crystal & symmetry & functional & Fermi-level density of states [per eV per atom] \\
\hline
CuCaSbF & P4/nmm & r2SCAN+rVV10 & 0.193 \\
LaBN & Cmcm & r²SCAN & 0.28 \\
Cu3MgS8 (copper magnesium sulfide) & C2/m & r²SCAN & 0.364 \\
intermetallic Y2Cu & Pnma & r²SCAN & 0.801 \\
SrSbH & P21/m & r2SCAN+rVV10 & 0.133 \\
intermetallic RhCd2 & P4/mmm & r²SCAN & 0.299 \\
intermetallic Mg2In & Pnma & r²SCAN & 0.363 \\
Rh4SnB2 (rhodium tin boride) & I4/mcm & r²SCAN & 0.393 \\
Th2IrGe2 (thorium iridium germanide) & C2/m & r²SCAN & 0.513 \\
A15 niobium stannide & - & r²SCAN & 1.45 \\